Calculations on a Ga atom (bonded to 5 O; 2.10 Å from the defect) at an O vacancy (charge +2; the missing O was bonded to 3 In and 1 Ga; nearest metals Ga at 2.1 Å, In at 2.3 Å, In at 2.4 Å, In at 2.5 Å and Zn at 3.1 Å) in amorphous InGaZnO4 with LAK on r2SCAN geometries (remark: such values missed their lab check; a learned potential made the glass; includes a lasting rearrangement of the glass) yield a C_Q(⁷¹Ga) of 23.2 MHz.